Relaxed structures from a DFT study of a Ga vacancy near the interface of SiO2 on GaN(1-100)

They can include metastable forms and reference structures, such as a clean host or a free molecule. Learned potentials proposed many of the starting structures, and made any amorphous part.

A periodic cell (Ga79H4N80O70Si35, charge -1, net moment 2 μB), relaxed in HSE06:
268
Lattice="12.7344 0 0 0 10.3688 0 -0.7418 0.9081 25.2844" pbc="T T T"
N 10.884 4.688 0.414
N 10.517 9.74 0.5
N 1.651 10.003 0.478
Ga 10.885 2.702 0.59
Ga 1.465 2.768 0.623
N 4.578 4.843 0.63
Ga 1.379 8.139 0.597
N 7.71 4.609 0.701
N 1.412 4.744 0.657
Ga 10.954 7.871 0.665
Ga 7.74 8.018 0.693
Ga 4.602 2.883 0.817
Ga 4.525 8.084 0.792
N 4.642 10.03 0.78
N 7.699 9.992 0.866
Ga 7.734 2.699 0.957
Ga 12.51 5.42 1.48
N 12.533 2.471 1.575
Ga 9.338 5.351 1.552
Ga 2.965 5.495 1.592
N 9.335 7.294 1.637
N 12.554 7.375 1.595
Ga 2.948 0.268 1.659
N 2.999 2.236 1.682
N 9.411 2.153 1.742
Ga 6.164 5.439 1.651
N 2.917 7.422 1.673
N 6.155 7.381 1.675
Ga 9.32 0.225 1.756
Ga 6.138 0.264 1.81
N 6.127 2.205 1.842
N 2.974 4.809 3.435
N 9.346 4.769 3.425
N 12.508 4.787 3.368
Ga 12.531 8.071 3.429
Ga 9.38 2.821 3.539
Ga 12.522 2.812 3.475
Ga 2.965 2.852 3.495
N 6.153 4.805 3.493
Ga 2.934 8.034 3.491
Ga 6.154 8.004 3.514
Ga 9.355 7.969 3.473
N 9.34 9.928 3.539
N 2.971 9.988 3.493
Ga 6.151 2.853 3.611
N 12.513 9.945 3.56
N 6.149 9.954 3.594
Ga 1.359 5.437 4.341
Ga 10.947 5.425 4.349
Ga 1.331 0.231 4.36
Ga 4.53 0.247 4.442
Ga 10.982 0.207 4.398
N 1.374 2.205 4.396
N 10.956 2.183 4.433
Ga 4.543 5.448 4.395
Ga 7.767 5.426 4.388
N 1.364 7.373 4.417
N 4.542 7.392 4.425
N 7.756 7.368 4.423
N 10.947 7.358 4.397
Ga 7.763 0.226 4.455
N 4.54 2.206 4.459
N 7.776 2.188 4.456
Ga 1.37 2.832 6.222
Ga 10.939 2.828 6.248
N 1.366 4.79 6.201
N 4.559 4.8 6.24
N 7.76 4.789 6.235
N 10.936 4.785 6.21
Ga 1.371 8.031 6.237
Ga 10.954 8.019 6.226
Ga 4.552 2.845 6.268
Ga 7.766 2.834 6.273
Ga 4.544 8.022 6.259
Ga 7.756 8.012 6.255
N 1.391 9.979 6.25
N 4.55 9.973 6.272
N 7.751 9.964 6.284
N 10.922 9.966 6.274
Ga 2.95 5.437 7.134
Ga 6.163 5.432 7.146
Ga 12.52 5.432 7.141
Ga -0.205 10.597 7.149
N 2.959 2.2 7.157
N 6.161 2.2 7.169
N 9.35 2.197 7.195
N 12.522 2.191 7.162
Ga 9.357 5.425 7.15
N -0.199 7.382 7.204
N 2.954 7.387 7.206
N 6.146 7.381 7.171
N 9.361 7.374 7.162
Ga 2.955 10.611 7.167
Ga 6.146 10.61 7.159
Ga 9.352 10.607 7.172
Ga -0.223 2.837 8.976
Ga 2.962 2.841 8.967
Ga 6.164 2.845 8.99
Ga 9.341 2.838 9.023
N -0.221 4.795 8.993
N 2.955 4.799 8.975
N 6.169 4.798 8.994
N 9.351 4.789 9.002
Ga -0.181 8.021 9.047
Ga 6.141 8.02 9.002
Ga 9.368 8.02 8.984
N -0.205 9.968 9
N 2.963 9.974 9.005
N 6.143 9.97 8.99
N 9.343 9.975 9.01
Ga 2.956 8.029 9.051
N 1.371 2.181 9.862
N 4.567 2.19 9.872
N 10.933 2.204 9.942
Ga 4.557 5.445 9.871
Ga 7.767 5.411 9.931
Ga 10.93 5.417 9.944
Ga 1.369 5.458 9.902
N 7.762 7.363 9.865
Ga 1.379 10.583 9.931
Ga 4.552 10.597 9.911
Ga 7.732 10.628 9.879
Ga 10.945 10.61 9.906
N 7.737 2.216 9.958
N 4.55 7.394 9.984
N 10.952 7.371 9.952
N 1.4 7.403 10.08
Ga 1.377 2.875 11.632
Ga 7.771 8.04 11.643
Ga 4.554 2.851 11.664
N 1.361 4.838 11.716
N 4.562 4.808 11.679
N 4.534 9.963 11.735
N 7.718 9.984 11.681
N 10.947 9.958 11.728
Ga 7.713 2.838 11.812
Ga 10.941 2.852 11.771
N 7.786 4.781 11.798
N 10.906 4.8 11.802
Ga 4.576 8.028 11.842
Ga 10.957 8.01 11.768
N 1.386 9.935 11.762
Ga 1.409 8.015 12.004
N 2.95 2.232 12.517
N -0.163 2.15 12.607
N 9.338 2.151 12.639
Ga 2.983 5.414 12.649
Ga 6.146 5.381 12.649
N 6.25 7.338 12.612
N 9.32 7.426 12.648
Ga 9.325 10.586 12.59
N 6.09 2.145 12.727
Ga -0.214 5.371 12.743
Ga -0.203 10.547 12.689
Ga 6.133 10.549 12.67
Ga 2.959 10.619 12.715
Ga 9.342 5.445 12.804
N -0.243 7.326 12.907
N 3.104 7.37 13.105
H 9.369 2.423 13.621
O 2.88 4.45 14.15
Si 0.038 2.764 14.234
Si 2.891 2.866 14.154
O -0.189 4.342 14.246
O 5.985 4.412 14.18
Si 9.218 8.184 14.249
O 6.098 9.538 14.192
O 9.163 9.777 14.187
H 2.884 10.294 14.2
Si 5.75 2.844 14.326
Si 6.374 7.969 14.253
O -0.228 9.616 14.266
Si 12.148 8.079 14.509
O 9.457 5.042 14.585
O 1.506 2.305 14.776
O 4.267 2.361 14.817
O 5.214 7.081 14.946
Si 3.637 7.48 14.879
O 7.831 7.606 14.888
O 10.604 7.759 14.935
O 11.653 1.927 15.042
O 6.653 2.162 15.443
O 3.688 8.913 15.677
O 2.853 6.448 15.838
O 0.155 7.393 15.761
Si 9.357 4.713 16.152
O 7.894 4.146 16.504
Si 11.368 2.298 16.582
O 10.373 3.534 16.58
Si 7.269 2.712 16.823
O 8.257 1.495 17.122
O 0.031 2.731 17.248
O 9.622 5.865 17.248
Si 3.894 9.16 17.282
O 10.781 1.034 17.391
Si 0.095 7.584 17.381
Si 2.786 6.413 17.468
O 0.399 9.156 17.597
O 2.79 10.29 17.64
O 1.245 6.581 17.924
O 3.624 7.707 17.956
O 5.279 9.621 18.005
O 6.316 2.96 18.083
O 3.421 5.098 18.15
Si 9.365 1.075 18.174
O 11.484 7.275 18.196
Si 1.444 9.99 18.487
Si 10.118 6.529 18.627
Si 0.437 2.514 18.794
O 9.021 10.014 18.753
O 0.818 0.977 19.044
O 1.648 3.474 19.103
O 8.934 7.505 19.118
O 9.419 2.221 19.314
Si 3.109 4.028 19.336
O 4.153 2.811 19.36
Si 5.733 2.557 19.524
Si 5.627 9.841 19.602
O 11.95 2.951 19.731
O 1.851 9.028 19.688
O 6.032 1.014 19.832
Si 8.559 8.902 19.811
O 10.421 5.594 19.936
O 6.948 8.986 20.03
Si 10.611 2.379 20.403
O 4.321 9.547 20.529
O 6.371 3.407 20.748
O 3.141 4.669 20.805
Si 2.923 8.76 20.846
O 10.935 0.889 20.894
O 3.327 7.216 20.863
O 8.163 5.289 21.16
O 5.485 5.817 21.212
O 9.45 9.099 21.159
Si 9.764 5.054 21.328
O 10.1 3.47 21.47
Si 3.887 5.886 21.522
Si 6.682 4.774 21.55
Si 10.749 9.896 21.744
O 12.078 8.964 21.756
O 2.071 9.076 22.16
O 10.346 5.726 22.71
Si 0.589 9.263 22.804
O 3.49 5.812 23.095
O 0.361 10.855 23.074
O 6.675 4.667 23.168
O 10.518 10.43 23.24
O 2.707 0.99 23.679
O 8.153 11.079 23.668
O 5.446 11.121 23.84
O 8.268 6.566 23.924
Si 9.872 6.436 24.105
O 5.634 6.814 24.127
Si 9.671 1.013 24.177
Si 1.165 1.267 24.227
O 0.515 8.401 24.157
O 0.84 2.848 24.31
Si 6.892 5.84 24.257
O 10.116 2.529 24.397
Si 4.042 6.626 24.372
O 10.423 7.898 24.355
Si 6.863 1.194 24.511
Si 4.046 1.337 24.461
O 3.488 8.103 24.515
H 7.079 8.72 24.464
O 4.146 2.93 24.559
O 7.042 2.756 24.673
H 0.692 6.032 24.992

A periodic cell (Ga79H4N80O70Si35, charge -2, net moment 1 μB), relaxed in HSE06:
268
Lattice="12.7344 0 0 0 10.3688 0 -0.7418 0.9081 25.2844" pbc="T T T"
N 10.885 4.672 0.42
N 10.628 9.794 0.534
N 1.664 9.999 0.481
Ga 10.874 2.661 0.563
Ga 1.458 2.761 0.625
N 4.577 4.837 0.632
Ga 10.936 7.972 0.648
Ga 1.349 8.145 0.605
N 7.711 4.595 0.707
N 1.407 4.738 0.66
Ga 7.763 8.03 0.698
Ga 4.603 2.873 0.819
Ga 4.525 8.082 0.792
N 4.638 10.027 0.785
N 7.682 9.99 0.874
Ga 7.74 2.675 0.963
Ga 12.492 5.429 1.467
N 12.526 2.459 1.568
Ga 9.345 5.348 1.552
Ga 6.171 5.435 1.649
Ga 2.959 5.493 1.588
N 9.332 7.274 1.648
N 12.543 7.37 1.596
Ga 9.385 0.168 1.698
Ga 2.954 0.263 1.659
N 9.405 2.133 1.741
N 2.996 2.232 1.687
N 2.914 7.419 1.672
N 6.152 7.374 1.676
Ga 6.146 0.257 1.803
N 6.118 2.201 1.849
N 2.974 4.804 3.438
N 9.347 4.753 3.433
N 12.508 4.778 3.369
Ga 12.528 8.063 3.416
Ga 2.964 2.847 3.493
Ga 9.38 2.801 3.52
Ga 12.518 2.803 3.462
N 6.153 4.8 3.498
Ga 2.933 8.028 3.487
Ga 6.156 7.999 3.507
Ga 9.357 7.962 3.46
N 9.342 9.918 3.534
N 2.975 9.983 3.5
Ga 6.152 2.847 3.61
N 6.147 9.948 3.599
N 12.527 9.926 3.603
Ga 1.355 5.431 4.333
Ga 10.946 5.416 4.341
Ga 1.337 0.226 4.366
Ga 4.536 0.242 4.438
Ga 7.773 0.217 4.435
Ga 10.978 0.196 4.381
N 1.373 2.201 4.399
N 10.957 2.173 4.433
Ga 4.544 5.445 4.389
Ga 7.772 5.419 4.381
N 10.946 7.347 4.402
N 1.367 7.364 4.421
N 4.542 7.387 4.429
N 7.755 7.361 4.428
N 4.539 2.202 4.466
N 7.775 2.181 4.46
Ga 1.369 2.829 6.217
Ga 10.939 2.822 6.238
N 1.367 4.787 6.205
N 4.56 4.798 6.244
N 7.761 4.785 6.24
N 10.937 4.779 6.215
Ga 1.371 8.028 6.23
Ga 7.758 8.01 6.247
Ga 10.954 8.017 6.216
Ga 4.553 2.843 6.266
Ga 7.768 2.829 6.265
Ga 4.545 8.02 6.254
N 1.398 9.976 6.266
N 4.552 9.97 6.278
N 7.752 9.961 6.283
N 10.921 9.962 6.279
Ga 2.95 5.436 7.129
Ga 6.164 5.431 7.141
Ga 9.358 5.423 7.144
Ga 12.519 5.43 7.135
Ga -0.206 10.593 7.141
N 2.959 2.199 7.161
N 6.162 2.199 7.173
N 9.35 2.194 7.198
N 12.522 2.188 7.164
N -0.198 7.379 7.207
N 2.955 7.385 7.21
N 6.146 7.38 7.175
N 9.361 7.372 7.165
Ga 2.96 10.61 7.169
Ga 6.15 10.608 7.152
Ga 9.351 10.603 7.165
Ga -0.222 2.836 8.971
Ga 2.963 2.842 8.964
Ga 6.166 2.845 8.986
Ga 9.342 2.838 9.017
N -0.22 4.795 8.997
N 2.956 4.8 8.979
N 6.17 4.798 8.997
N 9.352 4.788 9.005
Ga -0.182 8.021 9.04
Ga 2.958 8.029 9.047
Ga 6.143 8.02 8.997
Ga 9.368 8.02 8.977
N -0.205 9.968 9.004
N 2.966 9.974 9.013
N 6.145 9.971 8.992
N 9.342 9.974 9.013
N 1.371 2.183 9.865
N 4.569 2.192 9.875
N 10.934 2.204 9.944
Ga 4.558 5.446 9.868
Ga 7.768 5.412 9.928
Ga 10.931 5.418 9.94
Ga 1.37 5.459 9.899
N 7.763 7.364 9.867
Ga 1.38 10.584 9.928
Ga 4.555 10.599 9.91
Ga 7.733 10.629 9.876
Ga 10.945 10.611 9.901
N 7.738 2.217 9.961
N 4.551 7.395 9.987
N 10.953 7.371 9.953
N 1.401 7.404 10.083
Ga 1.377 2.877 11.63
Ga 7.772 8.042 11.641
Ga 4.555 2.854 11.662
N 1.361 4.84 11.718
N 4.563 4.81 11.68
N 4.535 9.966 11.738
N 7.718 9.987 11.683
N 10.948 9.96 11.729
Ga 7.715 2.84 11.809
Ga 10.941 2.853 11.768
N 7.787 4.783 11.801
N 10.906 4.802 11.804
Ga 4.577 8.03 11.838
Ga 10.957 8.012 11.764
N 1.387 9.938 11.763
Ga 1.408 8.017 11.998
N 2.95 2.235 12.518
N -0.162 2.153 12.61
N 9.339 2.153 12.641
Ga 2.984 5.417 12.647
Ga 6.147 5.383 12.647
N 6.251 7.34 12.613
N 9.321 7.429 12.649
Ga 9.325 10.588 12.587
N 6.091 2.148 12.728
Ga -0.214 5.373 12.742
Ga -0.202 10.55 12.686
Ga 2.96 10.621 12.714
Ga 6.134 10.552 12.669
Ga 9.344 5.447 12.804
N -0.242 7.329 12.907
N 3.106 7.372 13.105
H 9.37 2.425 13.623
O 2.882 4.453 14.15
Si 0.039 2.767 14.236
Si 2.893 2.87 14.154
O -0.187 4.345 14.248
O 5.984 4.416 14.18
Si 9.219 8.188 14.249
O 6.1 9.542 14.194
O 9.164 9.78 14.187
H 2.884 10.301 14.2
Si 5.752 2.847 14.326
Si 6.375 7.972 14.253
O -0.228 9.619 14.265
Si 12.149 8.083 14.507
O 9.465 5.051 14.588
O 1.508 2.31 14.778
O 4.268 2.365 14.818
O 5.215 7.085 14.948
Si 3.637 7.483 14.877
O 7.832 7.611 14.889
O 10.605 7.764 14.935
O 11.657 1.929 15.047
O 6.655 2.166 15.442
O 3.688 8.916 15.675
O 2.852 6.451 15.834
O 0.157 7.396 15.758
Si 9.362 4.719 16.155
O 7.898 4.152 16.498
Si 11.369 2.298 16.588
O 10.379 3.538 16.578
Si 7.272 2.719 16.822
O 8.264 1.506 17.119
O 0.032 2.727 17.255
O 9.625 5.867 17.255
Si 3.894 9.162 17.282
O 10.778 1.034 17.393
Si 0.094 7.59 17.378
Si 2.785 6.415 17.465
O 0.401 9.162 17.59
O 2.79 10.291 17.637
O 1.244 6.585 17.919
O 3.627 7.706 17.949
O 5.278 9.624 18.002
O 6.315 2.968 18.077
O 3.417 5.097 18.141
Si 9.364 1.085 18.183
O 11.482 7.285 18.188
Si 1.446 9.988 18.489
Si 10.117 6.541 18.634
Si 0.437 2.511 18.804
O 9.004 10.029 18.76
O 0.824 0.974 19.05
O 1.654 3.469 19.1
O 8.931 7.523 19.105
O 9.423 2.242 19.309
Si 3.109 4.035 19.338
O 4.161 2.824 19.364
Si 5.741 2.566 19.525
Si 5.623 9.848 19.603
O 11.953 2.949 19.738
O 1.857 9.013 19.676
O 6.035 1.02 19.819
Si 8.556 8.911 19.821
O 10.428 5.618 19.943
O 6.94 8.987 20.028
Si 10.607 2.384 20.415
O 4.311 9.565 20.521
O 6.39 3.412 20.739
O 3.132 4.687 20.799
O 10.919 0.888 20.882
O 3.35 7.227 20.866
Si 2.92 8.764 20.851
O 8.169 5.305 21.148
O 5.487 5.806 21.209
O 9.442 9.101 21.163
Si 9.77 5.073 21.34
O 10.105 3.491 21.462
Si 3.893 5.891 21.529
Si 6.696 4.777 21.554
O 12.063 8.976 21.759
Si 10.729 9.912 21.773
O 2.053 9.075 22.15
O 10.349 5.744 22.715
Si 0.573 9.27 22.81
O 3.487 5.811 23.095
O 0.361 10.863 23.073
O 6.695 4.664 23.163
O 10.507 10.449 23.248
O 2.707 0.973 23.674
O 8.153 11.098 23.67
O 5.437 11.106 23.837
O 8.273 6.56 23.931
Si 9.879 6.442 24.127
O 5.635 6.792 24.121
Si 1.169 1.262 24.234
O 0.518 8.405 24.159
Si 9.68 0.991 24.275
O 10.033 2.574 24.337
O 0.854 2.845 24.311
Si 6.902 5.829 24.268
Si 4.045 6.619 24.378
O 10.434 7.896 24.38
Si 6.865 1.178 24.511
Si 4.045 1.327 24.461
O 3.495 8.097 24.513
H 7.062 8.7 24.472
O 4.113 2.923 24.556
O 6.958 2.751 24.676
H 0.69 6.025 24.995

A periodic cell (Ga79H4N80O70Si35, charge -3), relaxed in HSE06:
268
Lattice="12.7344 0 0 0 10.3688 0 -0.7418 0.9081 25.2844" pbc="T T T"
N 10.863 4.692 0.408
N 10.616 9.77 0.529
N 1.691 9.95 0.469
Ga 10.96 2.627 0.615
N 1.437 4.748 0.646
N 4.585 4.83 0.634
Ga 1.346 8.11 0.614
Ga 1.374 2.732 0.665
N 7.712 4.596 0.704
Ga 7.77 8.028 0.707
Ga 10.946 7.953 0.654
Ga 4.585 2.863 0.816
Ga 4.521 8.082 0.798
N 4.641 10.025 0.788
N 7.683 9.986 0.877
Ga 7.752 2.671 0.957
Ga 9.358 5.34 1.547
Ga 12.498 5.338 1.472
N 12.525 2.446 1.578
Ga 6.175 5.429 1.648
Ga 2.955 5.48 1.589
N 12.543 7.328 1.598
Ga 9.396 0.172 1.697
Ga 2.942 0.264 1.656
N 9.4 2.128 1.744
N 2.992 2.224 1.689
N 9.329 7.269 1.657
N 2.925 7.407 1.682
N 6.153 7.37 1.68
Ga 6.148 0.26 1.801
N 6.119 2.203 1.844
Ga 12.518 2.795 3.381
N 9.349 4.748 3.438
N 2.979 4.797 3.447
N 12.513 4.797 3.414
Ga 12.53 8.027 3.413
Ga 2.955 2.837 3.487
Ga 9.391 2.794 3.516
N 6.157 4.798 3.502
Ga 2.934 8.025 3.488
Ga 6.158 7.997 3.506
Ga 9.36 7.96 3.46
N 9.344 9.915 3.538
N 2.976 9.979 3.503
Ga 6.153 2.844 3.604
N 6.149 9.947 3.601
N 12.528 9.874 3.654
Ga 1.355 5.426 4.337
Ga 10.952 5.411 4.345
Ga 1.332 0.23 4.355
Ga 4.535 0.243 4.433
Ga 7.776 0.219 4.429
Ga 10.985 0.2 4.371
N 1.369 2.197 4.402
N 10.962 2.169 4.435
Ga 4.544 5.442 4.385
Ga 7.779 5.417 4.376
N 10.936 7.341 4.414
N 1.381 7.357 4.433
N 4.547 7.385 4.436
N 7.754 7.36 4.433
N 4.542 2.2 4.469
N 7.774 2.18 4.464
Ga 1.366 2.827 6.204
Ga 10.945 2.82 6.224
N 1.372 4.785 6.223
N 7.762 4.786 6.246
N 10.935 4.777 6.231
Ga 1.372 8.034 6.225
Ga 7.76 8.011 6.244
Ga 10.956 8.023 6.21
Ga 4.553 2.844 6.261
Ga 7.77 2.831 6.261
N 4.563 4.799 6.252
Ga 4.546 8.021 6.252
N 1.403 9.978 6.277
N 4.554 9.971 6.283
N 7.753 9.962 6.287
N 10.919 9.965 6.29
Ga 2.952 5.438 7.129
Ga 6.167 5.433 7.138
Ga 9.36 5.425 7.143
Ga 12.521 5.43 7.132
Ga -0.204 10.596 7.135
Ga 6.152 10.611 7.148
N -0.212 2.189 7.17
N 2.961 2.202 7.166
N 6.164 2.201 7.179
N 9.351 2.197 7.203
N -0.196 7.381 7.211
N 2.958 7.387 7.218
N 6.148 7.382 7.181
N 9.362 7.374 7.171
Ga 2.962 10.615 7.166
Ga 9.352 10.608 7.162
Ga -0.221 2.84 8.966
Ga 2.964 2.847 8.96
Ga 6.167 2.849 8.984
Ga 9.344 2.843 9.013
N -0.218 4.799 9.005
N 2.959 4.804 8.988
N 6.172 4.803 9.004
N 9.352 4.793 9.013
Ga -0.181 8.026 9.035
Ga 2.96 8.034 9.044
Ga 6.145 8.025 8.995
Ga 9.369 8.025 8.975
N -0.203 9.972 9.009
N 2.97 9.978 9.02
N 6.146 9.976 8.997
N 9.342 9.979 9.021
N 1.372 2.187 9.869
N 4.57 2.197 9.88
N 10.935 2.209 9.949
Ga 7.769 5.417 9.927
Ga 10.932 5.422 9.939
Ga 1.371 5.464 9.899
Ga 4.561 5.451 9.868
N 7.764 7.369 9.873
Ga 1.381 10.589 9.925
Ga 4.557 10.604 9.909
Ga 7.734 10.634 9.876
Ga 10.946 10.616 9.898
N 7.74 2.223 9.966
N 4.553 7.4 9.993
N 10.954 7.376 9.958
N 1.403 7.408 10.087
Ga 1.378 2.883 11.629
Ga 7.773 8.049 11.641
Ga 4.556 2.86 11.661
N 1.363 4.847 11.723
N 4.565 4.817 11.686
N 4.537 9.972 11.743
N 7.718 9.993 11.688
N 10.949 9.966 11.733
Ga 7.716 2.846 11.808
Ga 10.942 2.859 11.766
N 7.788 4.789 11.807
N 10.907 4.808 11.81
Ga 4.579 8.036 11.838
Ga 10.957 8.018 11.762
N 1.388 9.944 11.767
Ga 1.407 8.023 11.993
N 2.951 2.243 12.521
N -0.161 2.159 12.614
N 9.34 2.16 12.645
Ga 2.985 5.423 12.647
Ga 6.149 5.389 12.649
N 6.253 7.347 12.619
Ga 9.327 10.595 12.587
N 6.092 2.155 12.733
Ga -0.213 5.379 12.743
N 9.322 7.436 12.653
Ga -0.201 10.555 12.685
Ga 2.961 10.627 12.713
Ga 6.135 10.558 12.671
Ga 9.345 5.453 12.805
N -0.242 7.335 12.911
N 3.109 7.378 13.11
H 9.371 2.431 13.627
Si 0.04 2.773 14.237
Si 2.893 2.876 14.155
O 5.985 4.423 14.186
O 2.884 4.46 14.153
O 6.102 9.55 14.2
O 9.166 9.788 14.19
H 2.885 10.314 14.202
Si 5.752 2.854 14.327
O -0.187 4.351 14.252
Si 6.377 7.98 14.256
Si 9.22 8.195 14.25
O -0.227 9.627 14.269
Si 12.15 8.089 14.507
O 9.464 5.059 14.593
O 1.509 2.318 14.782
O 4.269 2.373 14.823
Si 3.638 7.488 14.875
O 7.834 7.62 14.894
O 10.606 7.773 14.94
O 11.658 1.935 15.049
O 5.218 7.094 14.956
O 6.657 2.174 15.444
O 3.686 8.92 15.676
O 2.853 6.455 15.835
O 0.157 7.403 15.76
Si 9.364 4.725 16.159
O 7.9 4.157 16.504
Si 11.37 2.302 16.59
O 10.382 3.545 16.581
Si 7.273 2.724 16.825
O 8.267 1.513 17.119
O 0.034 2.727 17.256
O 9.626 5.872 17.258
Si 3.894 9.165 17.282
O 10.777 1.038 17.393
Si 0.094 7.595 17.38
Si 2.786 6.417 17.465
O 0.401 9.167 17.593
O 2.79 10.294 17.636
O 1.245 6.589 17.918
O 3.63 7.708 17.948
O 5.279 9.625 18.001
O 6.313 2.969 18.076
O 3.417 5.099 18.139
Si 9.364 1.09 18.187
O 11.484 7.287 18.19
Si 1.449 9.99 18.494
Si 10.118 6.544 18.642
Si 0.438 2.514 18.807
O 8.996 10.033 18.755
O 0.829 0.978 19.051
O 1.654 3.474 19.096
O 8.933 7.529 19.104
O 9.423 2.248 19.309
Si 3.11 4.038 19.34
O 4.159 2.824 19.357
Si 5.74 2.567 19.526
Si 5.622 9.847 19.605
O 11.951 2.953 19.734
O 1.862 9.011 19.673
O 6.033 1.021 19.813
Si 8.557 8.916 19.824
O 10.428 5.619 19.946
O 6.94 8.988 20.025
Si 10.609 2.385 20.419
O 4.308 9.565 20.519
O 6.387 3.411 20.738
O 3.134 4.688 20.798
O 10.924 0.883 20.862
O 3.359 7.223 20.852
Si 2.92 8.758 20.855
O 8.168 5.296 21.137
O 5.488 5.801 21.204
O 9.443 9.11 21.16
Si 9.77 5.077 21.351
O 10.11 3.493 21.462
Si 3.896 5.891 21.535
Si 6.698 4.774 21.559
O 12.061 8.978 21.755
Si 10.733 9.919 21.778
O 2.048 9.057 22.148
O 10.346 5.756 22.712
Si 0.569 9.262 22.819
O 3.48 5.817 23.092
O 0.369 10.855 23.07
O 6.694 4.657 23.162
O 10.508 10.479 23.237
O 2.716 0.959 23.664
O 8.147 11.087 23.669
O 5.436 11.091 23.836
O 8.262 6.56 23.9
Si 9.868 6.452 24.136
O 5.63 6.781 24.106
Si 1.178 1.25 24.243
O 0.511 8.385 24.153
Si 9.672 0.997 24.285
O 0.879 2.828 24.332
Si 6.903 5.827 24.269
O 9.995 2.578 24.352
Si 4.044 6.613 24.387
O 10.408 7.92 24.351
Si 6.862 1.169 24.514
Si 4.046 1.318 24.462
O 3.497 8.094 24.516
H 7.053 8.681 24.483
O 4.115 2.915 24.552
O 6.935 2.742 24.672
H 0.723 6.055 24.99
